Simulation summary

formula, space group, system, theory, remark, result
tetragonal LuCo₂Ge₂, I4/mmm, under uniaxial strain of -3% in the [001] direction, r²SCAN, -, lowest optical phonon at the zone centre (negative if imaginary) 109.2 cm⁻¹
cubic CdTe, -, under uniaxial strain of +0.8% in the [110] direction, MACE-MPA-0 (machine-learned potential), -, lowest optical phonon at the zone centre (negative if imaginary) 122.3 cm⁻¹
rhombohedral MgHg₄S₅, R3m, -, PET-OMAD-S (machine-learned potential), -, lowest optical phonon at the zone centre (negative if imaginary) 18.04 cm⁻¹
ScAlN2, R-3m, -1.6% uniaxial strain along [11-20], r²SCAN, -, lowest optical phonon at the zone centre (negative if imaginary) 216.4 cm⁻¹; mean lattice thermal conductivity at 300 K 28.80 W/(m K); lattice thermal conductivity across the c axis at 300 K 28.69 W/(m K); lattice thermal conductivity along the c axis at 300 K 29.03 W/(m K); mean lattice thermal conductivity at 300 K with a single isotope of each element 28.81 W/(m K)
tetragonal MnRe₃Ga₄Si₄, I4mm, -, PET-MAD-S 1.6 (machine-learned potential), -, lowest optical phonon at the zone centre (negative if imaginary) 102.8 cm⁻¹
HgZn2SeTe2, Imm2, "+1% uniaxial strain along [010], other dimensions held", GGA-PBEsol, -, lowest optical phonon at the zone centre (negative if imaginary) 29.13 cm⁻¹
tetragonal Ga₅PAs₄, I4̄m2, "(001) biaxial strain, ε = -1.6%", r²SCAN, -, lowest optical phonon at the zone centre (negative if imaginary) 64.19 cm⁻¹
orthorhombic WMo₂VC₄, Pmm2, -, GGA-PBEsol, -, lowest optical phonon at the zone centre (negative if imaginary) 185.1 cm⁻¹; electron-phonon coupling constant λ 0.451; electrons' mean free path at 300 K 6.336 nm
monoclinic Sc₆P₃TeSe₂, C2/m, lattice fixed to that of Sc₆As₃TeSe₂, SevenNet-0 (machine-learned potential), -, lowest optical phonon at the zone centre (negative if imaginary) 88.78 cm⁻¹
K2YO6Br, Fm-3m, -, vdW-DF-cx, -, lowest optical phonon at the zone centre (negative if imaginary) 103.3 cm⁻¹
tetragonal Pt₂AgAu₅, I4/mmm, under uniaxial strain of -3% in the [110] direction, r²SCAN, -, lowest optical phonon at the zone centre (negative if imaginary) 49.86 cm⁻¹
MoCuAl, Fmmm, -, GGA-PBEsol, -, lowest optical phonon at the zone centre (negative if imaginary) 113.4 cm⁻¹
ellisite (Tl₃AsS₃), -, -, r²SCAN, -, lowest optical phonon at the zone centre (negative if imaginary) 27.51 cm⁻¹; mean lattice thermal conductivity at 300 K 0.298 W/(m K); lattice thermal conductivity across the c axis at 300 K 0.299 W/(m K); lattice thermal conductivity along the c axis at 300 K 0.294 W/(m K); mean lattice thermal conductivity at 300 K with a single isotope of each element 0.297 W/(m K)
HfTi3N2, Imma, -, GGA-PBEsol, -, lowest optical phonon at the zone centre (negative if imaginary) 57.32 cm⁻¹
Y2RuSi, P4/mmm, -, HSE06, -, lowest optical phonon at the zone centre (negative if imaginary) 109.2 cm⁻¹
monoclinic BaCaPd, P2₁/m, -, HSE06, -, lowest optical phonon at the zone centre (negative if imaginary) 57.18 cm⁻¹
rhombohedral InGa₃PAs₃, R3m, under uniaxial strain of +3% in the [11̄00] direction, CHGNet 0.3.0 (machine-learned potential), -, lowest optical phonon at the zone centre (negative if imaginary) 16.20 cm⁻¹
hexagonal WH, P6₃/mmc, -, LDA, -, lowest optical phonon at the zone centre (negative if imaginary) 145.7 cm⁻¹
orthorhombic Cd₃BeSeTe₃, Pmm2, -, r²SCAN, -, lowest optical phonon at the zone centre (negative if imaginary) 37.05 cm⁻¹
monoclinic SiP, C2/m, "+3% uniaxial deformation along [010], cell otherwise fixed", r2SCAN+D3(BJ), -, lowest optical phonon at the zone centre (negative if imaginary) 97.50 cm⁻¹
trigonal Cd₆SSeTe₄, P3m1, -, PET-MAD-S 1.6 (machine-learned potential), -, lowest optical phonon at the zone centre (negative if imaginary) 10.99 cm⁻¹; mean lattice thermal conductivity at 300 K 2.734 W/(m K); lattice thermal conductivity across the c axis at 300 K 2.809 W/(m K); lattice thermal conductivity along the c axis at 300 K 2.583 W/(m K); mean lattice thermal conductivity at 300 K with a single isotope of each element 2.763 W/(m K)
monoclinic ScAgSSe, Cm, "(010) biaxial strain, ε = -3%", r²SCAN, -, lowest optical phonon at the zone centre (negative if imaginary) 54.17 cm⁻¹
solid hydrogen peroxide (HO), P4₁2₁2, -, PET-OMat-S+D3(BJ) (machine-learned potential), -, lowest optical phonon at the zone centre (negative if imaginary) 96.63 cm⁻¹
tetragonal InRu₂Al₃, P4/mmm, -, PET-OMAD-S (machine-learned potential), doubtful: it relaxed to a cell whose proportions differ from the given one's by over 8%, lowest optical phonon at the zone centre (negative if imaginary) 59.48 cm⁻¹